When a sheet of W2S3Se (Cm) (1 layer) is calculated with GGA-PBEsol (remark: doubtful), the electron affinity is 3.56 eV. When Mg2CuAg3 (R-3m) is calculated with PET-OMat-S (machine-learned potential), the shear modulus (Hill average) is 22.78 GPa, the Young's modulus (Hill average) is 61.77 GPa, the highest zone-centre vibration of the computed cell is 261.6 cm⁻¹, the Poisson's ratio (Hill average) is 0.356, the longitudinal speed of sound in a polycrystal is 3.934 km/s and the transverse speed of sound in a polycrystal is 1.861 km/s.